DFT results

## Zn₄SeS₃ in P4̄3m, No. 215, K interstitial, ordered alloy
r2SCAN results
remark: this charge state isn't settled
Bader charge of the K atom (defect charge -1): 0.71 e